Relaxed structures from a DFT study of interstitial B at the C core of the Frank partial of vacancy type in SiC (P63mc)

They can include metastable forms and reference structures, such as a clean host or a free molecule. Learned potentials proposed many of the starting structures, and made any amorphous part.

The host after the guest has left (360 C and 360 Si atoms), relaxed in r2SCAN:
720
Lattice="15.9459 -19.0004 0.0069 16.0182 19.0004 0.1043 0 0 12.3107" pbc="T T T"
Si 17.698 -13.533 0.043
C 17.713 -11.617 0.048
Si 15.939 -10.962 0.03
C 15.941 -9.069 0.033
Si 15.993 -5.928 0.044
Si 12.562 -3.343 0.036
Si 3.567 0.332 0.035
C 3.567 2.273 0.043
Si 21.26 -10.853 0.071
C 21.257 -8.972 0.064
Si 19.477 -8.416 0.055
Si 24.804 -8.03 0.07
C 19.49 -6.533 0.062
Si 21.244 -5.853 0.07
C 16.047 -4.059 0.064
C 21.263 -3.99 0.083
Si 17.806 -3.433 0.081
C 17.884 -1.561 0.113
C 12.698 -1.512 0.084
Si 16.142 -0.937 0.102
Si 21.364 -0.91 0.132
C 10.906 0.911 0.078
C 16.113 0.93 0.129
Si 14.371 1.542 0.113
C 8.949 2.913 0.131
Si 5.358 3.006 0.085
C 14.28 3.404 0.107
C 19.484 3.421 0.128
Si 10.708 3.752 0.107
Si 21.241 3.986 0.131
Si 16.021 4.053 0.112
C 5.354 4.947 0.078
C 10.678 5.61 0.095
Si 7.105 5.775 0.088
C 21.268 5.845 0.1
C 16.002 5.927 0.1
Si 12.45 6.375 0.095
Si 17.764 6.569 0.101
C 7.124 7.677 0.075
C 12.467 8.254 0.085
C 17.766 8.462 0.087
Si 10.661 8.688 0.081
Si 15.991 9.078 0.085
C 10.667 10.568 0.068
Si 19.535 1.552 0.185
C 7.331 -0.987 0.256
C 21.271 0.918 0.277
Si 9.043 1.054 0.258
C 8.048 -3.491 1.395
C 25.261 0.461 1.355
C 16.765 -16.74 1.546
C 13.227 -14.04 1.53
C 9.729 -11.116 1.521
Si 13.285 -10.83 1.546
C 13.275 -8.942 1.549
C 7.95 -8.415 1.499
Si 11.524 -8.171 1.528
C 11.542 -6.296 1.526
C 6.173 -5.712 1.496
Si 8.006 -5.334 1.466
Si 9.856 -3.068 1.527
C 2.634 -2.895 1.5
Si 4.467 -2.304 1.501
Si 24.234 -1.101 1.538
Si 0.766 0.334 1.515
Si 27.183 0.529 1.504
C 18.602 -14.171 1.586
Si 15.023 -13.483 1.553
Si 20.38 -13.454 1.61
C 15.041 -11.567 1.564
C 20.391 -11.541 1.608
Si 18.599 -10.969 1.591
C 18.6 -9.076 1.59
C 23.929 -8.733 1.609
Si 16.833 -8.447 1.576
Si 22.124 -8.287 1.605
C 16.855 -6.561 1.583
C 22.127 -6.422 1.608
Si 18.619 -5.927 1.6
Si 13.355 -5.843 1.555
Si 23.874 -5.701 1.602
C 18.659 -4.057 1.616
C 13.42 -3.993 1.574
C 23.852 -3.883 1.597
Si 15.198 -3.42 1.601
Si 20.406 -3.397 1.626
Si 25.506 -2.971 1.597
C 29.115 -2.932 1.586
C 15.288 -1.554 1.633
C 10.041 -1.219 1.643
Si 13.554 -0.929 1.621
C 4.442 -0.331 1.593
C 30.88 -0.302 1.593
C 13.522 0.918 1.637
Si 11.762 1.484 1.632
C 6.294 2.407 1.636
C 27.359 2.517 1.587
Si 2.639 2.905 1.571
Si 29.179 3.026 1.615
C 11.652 3.307 1.642
Si 23.87 3.794 1.578
Si 13.391 3.98 1.642
C 8.013 5.25 1.642
C 23.927 5.637 1.592
C 13.36 5.834 1.635
C 18.633 5.93 1.643
Si 25.748 5.991 1.613
Si 9.769 6.108 1.634
Si 15.117 6.533 1.637
Si 20.409 6.503 1.637
C 9.796 7.99 1.623
Si 7.982 8.392 1.615
C 15.121 8.421 1.626
C 20.415 8.384 1.622
Si 23.992 8.702 1.609
Si 13.329 8.942 1.622
Si 18.654 9.073 1.626
C 13.323 10.843 1.61
C 18.644 10.97 1.618
Si 11.516 11.303 1.605
Si 22.203 11.388 1.612
Si 16.863 11.634 1.613
C 11.503 13.218 1.596
C 16.848 13.558 1.604
Si 13.225 14.09 1.593
Si 18.647 14.173 1.605
Si 14.976 16.758 1.59
C 20.499 -1.538 1.662
Si 18.74 -0.934 1.656
C 7.52 -0.764 1.748
C 18.691 0.93 1.709
Si 16.952 1.562 1.669
Si 8.01 3.349 1.663
C 16.886 3.438 1.652
C 22.084 3.357 1.675
Si 18.633 4.054 1.662
C 8.88 -0.127 1.842
Si 22.164 1.514 1.856
Si 6.132 0.476 2.076
Si 7.253 -2.573 2.835
Si 24.475 1.272 2.838
Si 8.862 -7.896 3.042
C 8.866 -6.019 3.016
Si 5.34 -4.95 3.034
C 5.385 -2.983 3.017
C 14.03 -16.69 3.051
Si 15.858 -16.089 3.081
C 15.903 -14.164 3.095
Si 17.698 -13.535 3.119
Si 12.376 -13.305 3.068
C 17.713 -11.618 3.125
C 12.384 -11.395 3.081
Si 15.939 -10.962 3.107
Si 21.258 -10.852 3.149
Si 10.638 -10.59 3.063
C 15.942 -9.07 3.11
C 21.256 -8.971 3.142
C 10.613 -8.708 3.063
Si 14.186 -8.372 3.092
Si 19.476 -8.416 3.132
Si 24.804 -8.03 3.148
C 14.213 -6.497 3.096
C 19.49 -6.532 3.139
C 24.808 -6.161 3.141
Si 15.994 -5.928 3.12
Si 21.244 -5.853 3.147
Si 10.688 -5.612 3.06
Si 26.529 -5.263 3.141
C 16.049 -4.059 3.137
C 10.749 -3.751 3.073
Si 12.58 -3.36 3.115
Si 23 -3.309 3.133
C 26.5 -3.335 3.135
Si 28.163 -2.332 3.12
C 23.163 -1.414 3.106
C 1.667 -0.315 3.065
C 28.056 -0.271 3.07
Si 3.476 0.318 3.11
Si 29.951 0.357 3.124
C 3.554 2.271 3.118
C 24.69 3.088 3.099
Si 26.536 3.318 3.131
C 5.348 4.954 3.149
Si 23.068 6.318 3.141
C 23.073 8.188 3.147
C 10.667 10.568 3.146
Si 14.18 11.554 3.147
C 14.154 13.495 3.136
C 19.546 13.513 3.143
Si 15.936 14.19 3.14
C 15.904 16.119 3.134
Si 17.726 16.756 3.145
C 21.263 -3.99 3.159
Si 17.808 -3.433 3.156
C 17.886 -1.561 3.186
C 12.736 -1.532 3.173
Si 11.036 -0.902 3.172
Si 16.145 -0.937 3.173
Si 21.365 -0.91 3.208
C 11.046 0.896 3.22
C 16.112 0.929 3.196
Si 14.37 1.543 3.178
C 8.961 2.854 3.203
Si 5.348 3.031 3.16
C 14.28 3.404 3.18
C 19.485 3.421 3.205
Si 10.72 3.74 3.185
Si 21.241 3.986 3.209
Si 16.022 4.053 3.187
C 26.596 5.237 3.152
C 10.678 5.601 3.174
Si 7.101 5.784 3.171
C 21.268 5.845 3.178
C 16.002 5.927 3.178
Si 12.451 6.373 3.172
Si 17.764 6.569 3.179
C 7.121 7.682 3.158
C 12.467 8.252 3.163
C 17.766 8.461 3.167
Si 10.66 8.688 3.159
Si 21.32 8.945 3.159
Si 15.991 9.078 3.163
C 21.307 10.832 3.154
C 15.978 10.982 3.153
Si 19.547 11.586 3.152
Si 9.238 0.997 3.304
Si 19.536 1.552 3.26
C 21.272 0.918 3.353
C 8.054 -3.381 4.45
C 25.26 0.462 4.432
Si 8.008 -5.269 4.527
Si 6.117 0.465 4.471
C 16.762 -16.74 4.626
C 13.226 -14.041 4.608
Si 15.022 -13.484 4.631
C 15.041 -11.568 4.641
C 9.729 -11.116 4.599
Si 13.286 -10.831 4.623
C 13.277 -8.943 4.626
C 7.948 -8.418 4.578
Si 11.527 -8.173 4.605
C 11.549 -6.297 4.601
Si 13.362 -5.849 4.634
C 6.189 -5.684 4.572
Si 9.867 -3.072 4.609
C 2.642 -2.888 4.572
Si 4.479 -2.277 4.576
Si 24.234 -1.101 4.616
Si 0.76 0.334 4.605
Si 27.183 0.529 4.582
C 18.6 -14.171 4.664
Si 20.379 -13.459 4.692
C 20.391 -11.544 4.686
Si 18.599 -10.97 4.668
C 18.601 -9.076 4.667
C 23.929 -8.733 4.688
Si 16.833 -8.448 4.653
Si 22.124 -8.286 4.683
C 16.856 -6.562 4.66
C 22.126 -6.422 4.685
Si 18.619 -5.927 4.677
Si 23.874 -5.701 4.68
C 18.66 -4.057 4.693
C 13.432 -4.002 4.653
C 23.852 -3.882 4.675
Si 15.208 -3.424 4.678
Si 20.407 -3.397 4.704
Si 25.505 -2.971 4.675
C 29.114 -2.932 4.665
C 15.311 -1.559 4.711
C 20.502 -1.539 4.738
C 10.026 -1.234 4.727
Si 13.588 -0.929 4.704
Si 18.743 -0.934 4.731
C 4.384 -0.325 4.659
C 30.877 -0.303 4.676
C 13.579 0.917 4.728
Si 11.844 1.497 4.733
Si 16.954 1.561 4.742
C 6.28 2.432 4.714
C 27.358 2.517 4.665
Si 2.636 2.905 4.652
Si 29.178 3.025 4.693
Si 8.01 3.329 4.727
C 11.67 3.313 4.723
C 16.887 3.438 4.728
Si 23.87 3.793 4.656
Si 13.404 3.987 4.72
Si 18.634 4.054 4.739
C 8.016 5.234 4.712
C 23.926 5.637 4.671
C 13.365 5.838 4.713
C 18.634 5.929 4.72
Si 25.748 5.991 4.69
Si 9.768 6.104 4.71
Si 15.121 6.536 4.714
Si 20.409 6.504 4.715
C 9.795 7.987 4.699
Si 7.981 8.392 4.694
C 15.122 8.422 4.704
C 20.415 8.384 4.701
Si 23.991 8.701 4.688
Si 13.329 8.942 4.7
Si 18.656 9.079 4.702
C 13.323 10.842 4.688
C 18.648 10.98 4.693
Si 11.516 11.303 4.684
Si 22.212 11.404 4.688
Si 16.866 11.638 4.69
C 11.503 13.218 4.674
C 16.854 13.561 4.68
Si 13.225 14.09 4.672
Si 18.656 14.185 4.681
Si 14.973 16.758 4.671
C 18.692 0.929 4.783
C 22.084 3.357 4.753
C 8.801 -0.211 4.858
Si 22.162 1.514 4.934
C 7.449 -0.707 5.121
Si 7.244 -2.482 5.934
Si 24.475 1.271 5.916
C 14.029 -16.69 6.13
Si 12.376 -13.304 6.146
Si 10.637 -10.589 6.14
C 10.612 -8.706 6.139
Si 8.862 -7.888 6.111
C 8.868 -6.005 6.077
Si 10.693 -5.615 6.135
Si 5.347 -4.93 6.109
C 10.764 -3.756 6.144
C 5.389 -2.965 6.093
C 28.055 -0.271 6.149
Si 15.856 -16.088 6.16
C 15.902 -14.163 6.173
Si 17.696 -13.534 6.197
C 17.712 -11.617 6.203
C 12.384 -11.395 6.159
Si 15.939 -10.962 6.185
Si 21.259 -10.853 6.225
C 15.942 -9.07 6.188
C 21.258 -8.972 6.219
Si 14.187 -8.374 6.17
Si 19.476 -8.416 6.21
Si 24.804 -8.029 6.225
C 14.216 -6.5 6.175
C 19.49 -6.532 6.217
C 24.808 -6.16 6.219
Si 15.996 -5.93 6.199
Si 21.244 -5.853 6.225
Si 26.529 -5.262 6.219
C 16.053 -4.062 6.217
C 21.262 -3.99 6.238
Si 12.591 -3.364 6.19
Si 17.812 -3.434 6.235
Si 22.999 -3.309 6.211
C 26.499 -3.334 6.213
Si 28.162 -2.331 6.198
C 12.75 -1.535 6.237
C 23.162 -1.414 6.185
Si 11.054 -0.904 6.242
C 1.69 -0.307 6.151
Si 3.525 0.337 6.196
Si 29.948 0.357 6.204
C 3.558 2.275 6.198
Si 5.355 2.999 6.237
C 24.69 3.088 6.177
Si 26.536 3.318 6.209
C 5.349 4.942 6.229
C 26.596 5.237 6.23
C 10.678 5.602 6.249
Si 7.102 5.769 6.245
Si 23.068 6.319 6.219
Si 12.453 6.374 6.249
C 7.123 7.673 6.234
C 23.072 8.189 6.226
C 12.467 8.253 6.24
C 17.767 8.465 6.243
Si 10.66 8.686 6.236
Si 21.321 8.95 6.235
Si 15.992 9.081 6.241
C 10.667 10.567 6.224
C 21.31 10.84 6.227
C 15.98 10.985 6.23
Si 14.181 11.555 6.225
Si 19.551 11.595 6.229
C 14.156 13.497 6.213
C 19.553 13.522 6.22
Si 15.94 14.194 6.217
C 15.91 16.123 6.211
Si 17.736 16.765 6.222
C 17.898 -1.563 6.264
Si 16.162 -0.938 6.252
Si 21.364 -0.91 6.287
C 11.064 0.895 6.271
C 16.136 0.928 6.279
Si 9.26 1.005 6.334
Si 14.404 1.546 6.262
Si 19.533 1.551 6.339
C 8.966 2.848 6.269
C 14.289 3.407 6.259
C 19.483 3.42 6.283
Si 10.727 3.744 6.258
Si 21.24 3.986 6.287
Si 16.028 4.056 6.266
C 21.268 5.845 6.256
C 16.005 5.929 6.255
Si 17.766 6.572 6.256
C 21.269 0.917 6.431
C 8.076 -3.43 7.496
C 25.26 0.461 7.511
C 6.189 -5.684 7.647
Si 8.014 -5.289 7.597
C 2.648 -2.881 7.65
Si 4.486 -2.269 7.644
C 16.763 -16.739 7.703
C 18.599 -14.168 7.74
C 13.226 -14.04 7.686
Si 15.023 -13.484 7.709
C 15.041 -11.568 7.72
C 9.729 -11.114 7.677
Si 18.597 -10.967 7.745
Si 13.286 -10.831 7.702
C 18.599 -9.074 7.745
C 13.277 -8.944 7.705
C 7.951 -8.41 7.654
Si 16.832 -8.447 7.732
Si 11.526 -8.175 7.682
C 16.855 -6.561 7.74
C 11.548 -6.303 7.678
Si 13.36 -5.851 7.712
C 13.433 -4.005 7.73
Si 9.88 -3.087 7.676
C 29.115 -2.931 7.742
Si 24.233 -1.101 7.694
C 4.438 -0.311 7.738
Si 0.765 0.335 7.679
Si 27.182 0.529 7.66
C 27.358 2.517 7.743
Si 2.635 2.909 7.727
Si 23.869 3.793 7.734
C 23.927 5.637 7.748
Si 13.226 14.091 7.748
Si 14.976 16.759 7.747
Si 20.374 -13.447 7.758
C 20.388 -11.537 7.759
C 23.93 -8.733 7.764
Si 22.124 -8.287 7.76
C 22.126 -6.423 7.763
Si 18.618 -5.927 7.756
Si 23.874 -5.701 7.758
C 18.659 -4.057 7.774
C 23.852 -3.882 7.752
Si 15.209 -3.425 7.756
Si 20.407 -3.397 7.783
Si 25.505 -2.971 7.753
C 15.324 -1.561 7.782
C 20.501 -1.539 7.819
C 10.058 -1.246 7.778
Si 13.604 -0.932 7.772
Si 18.743 -0.935 7.814
C 30.879 -0.301 7.754
C 13.592 0.916 7.796
Si 11.864 1.503 7.789
Si 16.956 1.561 7.83
C 6.294 2.419 7.776
Si 29.178 3.026 7.772
Si 8.01 3.315 7.799
C 11.672 3.315 7.795
C 16.887 3.437 7.809
C 22.084 3.357 7.831
Si 13.408 3.988 7.797
Si 18.634 4.054 7.818
C 8.022 5.223 7.789
C 13.366 5.839 7.79
C 18.634 5.93 7.798
Si 25.748 5.992 7.768
Si 9.77 6.1 7.787
Si 15.122 6.536 7.792
Si 20.409 6.504 7.792
C 9.796 7.984 7.777
Si 7.982 8.392 7.769
C 15.122 8.423 7.781
C 20.415 8.386 7.776
Si 23.992 8.706 7.765
Si 13.33 8.942 7.777
Si 18.657 9.08 7.778
C 13.323 10.842 7.765
C 18.649 10.982 7.768
Si 11.516 11.303 7.76
Si 22.21 11.405 7.763
Si 16.867 11.639 7.766
C 11.503 13.218 7.751
C 16.857 13.564 7.757
Si 18.659 14.189 7.757
C 8.849 -0.235 7.852
C 18.693 0.929 7.867
C 7.483 -0.776 7.968
Si 22.161 1.513 8.012
Si 6.139 0.486 8.176
Si 7.254 -2.561 8.927
Si 24.475 1.272 8.993
C 14.03 -16.689 9.208
Si 15.859 -16.088 9.239
Si 12.376 -13.304 9.224
C 12.383 -11.394 9.237
Si 10.637 -10.587 9.219
C 10.611 -8.703 9.218
Si 14.185 -8.372 9.249
Si 8.858 -7.884 9.194
C 8.859 -5.998 9.164
Si 10.69 -5.62 9.21
Si 5.343 -4.943 9.184
C 10.755 -3.775 9.214
C 5.395 -2.974 9.157
C 1.688 -0.309 9.227
C 28.056 -0.271 9.226
C 15.904 -14.163 9.252
Si 17.699 -13.533 9.276
C 17.714 -11.617 9.281
Si 15.939 -10.962 9.263
Si 21.258 -10.853 9.302
C 15.942 -9.069 9.266
C 21.257 -8.972 9.297
Si 19.476 -8.416 9.288
Si 24.805 -8.03 9.303
C 14.212 -6.497 9.256
C 19.49 -6.532 9.295
C 24.808 -6.161 9.297
Si 15.993 -5.928 9.279
Si 21.244 -5.853 9.303
Si 26.53 -5.263 9.296
C 16.048 -4.06 9.299
C 21.262 -3.99 9.316
Si 12.584 -3.362 9.265
Si 17.808 -3.434 9.315
Si 22.999 -3.309 9.289
C 26.5 -3.334 9.29
Si 28.164 -2.331 9.276
C 17.889 -1.562 9.347
C 12.776 -1.539 9.291
C 23.162 -1.414 9.263
Si 11.074 -0.917 9.318
Si 16.149 -0.939 9.337
Si 3.511 0.327 9.273
Si 29.952 0.358 9.282
C 11.103 0.892 9.32
Si 9.323 0.971 9.292
C 3.559 2.28 9.272
Si 5.341 3.063 9.297
C 24.689 3.088 9.254
Si 26.536 3.318 9.287
C 14.282 3.404 9.341
Si 10.735 3.736 9.341
Si 16.023 4.054 9.345
C 5.343 4.974 9.292
C 26.595 5.238 9.307
C 10.677 5.596 9.327
Si 7.104 5.781 9.316
C 21.268 5.845 9.333
C 16.003 5.928 9.333
Si 23.068 6.319 9.296
Si 12.453 6.372 9.328
Si 17.765 6.57 9.333
C 7.123 7.68 9.306
C 23.073 8.189 9.301
C 12.467 8.252 9.318
C 17.766 8.462 9.318
Si 10.661 8.687 9.313
Si 21.321 8.948 9.311
Si 15.992 9.08 9.317
C 10.668 10.568 9.301
C 21.309 10.837 9.303
C 15.979 10.984 9.306
Si 14.18 11.555 9.301
Si 19.549 11.59 9.306
C 14.156 13.497 9.289
C 19.55 13.518 9.297
Si 15.939 14.194 9.293
C 15.911 16.123 9.288
Si 17.737 16.762 9.298
Si 21.364 -0.91 9.366
C 16.12 0.928 9.365
Si 14.381 1.542 9.353
Si 19.534 1.551 9.419
C 8.965 2.815 9.352
C 19.484 3.421 9.362
Si 21.241 3.986 9.365
C 21.271 0.918 9.511
C 8.029 -3.344 10.602
C 25.26 0.462 10.588
Si 6.218 0.595 10.563
C 7.948 -8.417 10.73
C 6.18 -5.692 10.726
Si 7.998 -5.264 10.677
Si 9.881 -3.061 10.74
C 2.651 -2.886 10.725
Si 4.496 -2.291 10.728
Si 27.183 0.529 10.737
C 16.767 -16.739 10.782
C 18.604 -14.17 10.82
C 13.227 -14.04 10.764
Si 15.023 -13.483 10.787
Si 20.382 -13.456 10.847
C 15.041 -11.567 10.797
C 20.392 -11.542 10.842
C 9.729 -11.115 10.754
Si 18.599 -10.969 10.824
Si 13.285 -10.83 10.779
C 18.6 -9.076 10.823
C 13.275 -8.942 10.783
C 23.93 -8.733 10.842
Si 16.832 -8.447 10.81
Si 22.124 -8.287 10.838
Si 11.525 -8.17 10.762
C 16.855 -6.561 10.818
C 22.127 -6.423 10.841
C 11.543 -6.295 10.76
Si 18.618 -5.927 10.834
Si 13.355 -5.844 10.793
Si 23.874 -5.701 10.835
C 13.42 -3.995 10.815
C 23.852 -3.882 10.83
Si 15.198 -3.421 10.837
Si 25.506 -2.971 10.83
C 29.116 -2.931 10.82
C 10.146 -1.292 10.784
Si 24.234 -1.101 10.772
C 4.483 -0.318 10.815
C 30.884 -0.301 10.832
Si 0.773 0.335 10.762
C 6.263 2.51 10.842
C 27.358 2.517 10.821
Si 2.642 2.907 10.809
Si 29.178 3.026 10.849
Si 23.87 3.794 10.811
C 23.926 5.637 10.825
Si 25.748 5.992 10.846
Si 7.982 8.392 10.846
Si 23.991 8.701 10.842
C 13.324 10.843 10.842
C 18.644 10.971 10.841
Si 11.516 11.303 10.838
Si 22.21 11.397 10.84
Si 16.865 11.636 10.843
C 11.504 13.218 10.828
C 16.852 13.561 10.832
Si 13.226 14.091 10.826
Si 18.653 14.18 10.835
Si 14.978 16.759 10.825
C 18.659 -4.057 10.851
Si 20.406 -3.397 10.861
C 15.297 -1.556 10.871
C 20.499 -1.538 10.897
Si 13.565 -0.933 10.862
Si 18.74 -0.934 10.892
C 13.545 0.917 10.889
C 18.691 0.929 10.945
Si 11.795 1.49 10.893
Si 16.952 1.561 10.909
Si 8.01 3.344 10.885
C 11.66 3.311 10.883
C 16.886 3.437 10.887
C 22.084 3.357 10.909
Si 13.397 3.983 10.878
Si 18.633 4.054 10.896
C 8.022 5.243 10.854
C 13.362 5.836 10.869
C 18.633 5.929 10.875
Si 9.77 6.107 10.863
Si 15.119 6.534 10.87
Si 20.409 6.503 10.869
C 9.797 7.989 10.852
C 15.122 8.422 10.858
C 20.414 8.383 10.853
Si 13.33 8.942 10.855
Si 18.654 9.073 10.854
Si 22.163 1.514 11.09
C 7.608 0.075 11.729
Si 24.475 1.272 12.071
C 8.857 -6.006 12.233
Si 7.156 -2.775 12.178
C 14.03 -16.69 12.284
Si 15.859 -16.087 12.314
C 15.904 -14.163 12.328
Si 12.376 -13.304 12.301
C 12.383 -11.394 12.314
Si 10.637 -10.588 12.296
C 10.611 -8.705 12.296
Si 14.185 -8.372 12.326
Si 8.859 -7.89 12.264
C 14.212 -6.496 12.332
Si 10.681 -5.61 12.294
Si 5.295 -5.005 12.269
C 10.737 -3.755 12.31
C 5.308 -3.089 12.255
C 23.162 -1.414 12.34
Si 10.96 -0.882 12.345
C 1.713 -0.308 12.3
C 28.056 -0.271 12.303
C 24.69 3.088 12.332
C 24.808 -6.161 12.374
Si 26.53 -5.263 12.373
Si 22.999 -3.309 12.367
C 26.5 -3.335 12.368
Si 28.164 -2.331 12.353
Si 29.95 0.358 12.357
Si 26.537 3.318 12.364
C 26.596 5.238 12.385
Si 23.068 6.318 12.374
C 23.072 8.188 12.38
Si 21.319 8.944 12.389
C 21.304 10.832 12.381
C 15.979 10.983 12.384
Si 14.18 11.555 12.379
Si 19.533 11.57 12.384
C 14.156 13.497 12.368
C 19.515 13.478 12.376
Si 15.94 14.192 12.371
C 15.913 16.123 12.365
Si 17.741 16.764 12.375
